First-principles data

Q: What does r²SCAN+D3(BJ) give for a nanosheet of Hf$_3$S$_5$Te [#157] (4 layers)?
A: The electron band mass is 0.46 m_0.

Task: estimate the r²SCAN-L result for C$_4$HfMoNb$_2$ [#12] (remark: doubtful: it includes the strain energy of another functional's geometry).
Answer: formation energy per atom -0.60 eV atom⁻¹

Task: estimate the r²SCAN result for a Bi$_2$RhY(100) slab [#129] (6.8 Å film).
Answer: surface energy 0.73 J/m^2

Task: estimate the PET-MAD-S 1.6 (machine-learned potential) result for Hf2Pd2Au [Cmcm] (remark: doubtful).
Answer: bulk elastic modulus 147 GPa

Task: estimate the GGA-PBEsol result for an Ag$_2$Pt$_3$(101) slab [#139] (8.3 Å film).
Answer: vacuum work function 4.99 eV

Q: What does r²SCAN give for a C$_4$CrHf$_2$Ti(010) slab [#12] (6.3 Å film)?
A: The magnetic moment is 0.10 μ_B/atom.

Q: What does GGA-PBEsol give for a NiRuSc$_2$(110) slab [#123] (6.7 Å film)?
A: The D(E) averaged from about 0.2 eV below to about 0.2 eV above E$_F$ is 0.885 states/eV per atom.

Task: estimate the HSE result for In4NAs3 [Amm2].
Answer: D(E) averaged from about 0.4 eV below to about 0.4 eV above E$_F$ 0.107 states/eV per atom